V₃NbRu₂ (space group P4/mmm); PBEsol; ρ: 8.991 g/cm³; average nearest-neighbor distance: 2.608 Å; a: 3.007 Å; c: 9.148 Å; mean distance between the ruthenium site and the 14 closest atoms: 2.778 Å
SnTiO₄ (space group Cc); r2SCAN; ρ: 2.671 g/cm³; average nearest-neighbor distance: 1.829 Å; a: 10.02 Å; b-axis lattice constant: 5.942 Å; c: 10.19 Å; lattice parameter β (conventional cell): 109.1 degrees
Tl5AuO2Se (space group P4/mmm); r2SCAN; ρ: 8.490 g/cm³; average nearest-neighbor distance: 2.537 Å; a: 5.273 Å; mean distance between the thallium site and the 2 closest atoms: 2.670 Å
Mo₃VSe₈ (space group Imm2); r²SCAN+rVV10; ρ: 6.544 g/cm³; average nearest-neighbor distance: 2.510 Å; a: 3.313 Å; b-axis lattice constant: 25.85 Å; c: 5.751 Å; mean distance between the selenium site and the 3 closest atoms: 2.517 Å
NbFe₃ (space group Pm3̄m); PBEsol; ρ: 9.096 g/cm³; average nearest-neighbor distance: 2.562 Å; a: 3.623 Å; mean distance between the niobium site and the 12 closest atoms: 2.562 Å
FePt5 (space group Cmmm), spins alternating (010) planes; PBEsol; ρ: 19.62 g/cm³; average nearest-neighbor distance: 2.697 Å
Ba3Mg3In2Ga (space group P-62m); r2SCAN; ρ: 4.421 g/cm³; average nearest-neighbor distance: 3.266 Å; a: 8.208 Å; c: 5.049 Å; mean distance between the barium site and the 11 closest atoms: 3.716 Å
In2Te3 (space group I41md); PBEsol; ρ: 5.067 g/cm³; average nearest-neighbor distance: 2.755 Å; a: 8.016 Å; c: 12.49 Å; mean distance between the indium site and the 4 closest atoms: 2.801 Å; vs observed: In2Te3 (F-43m): density 5.8 g/cm³